Computed values

With DFT-HSE06, we obtain for monoclinic LaO4Sr in Cm, #8 a theoretical least direct gap of 2.08 eV.
Calculations on monoclinic Au4SrZn in C2/m, #12 with DFT-r2SCAN yield a mean Bader charge (Sr) of 1.49 e, a mean Bader charge (Au) of -0.49 e and a mean Bader charge (Zn) of 0.47 e.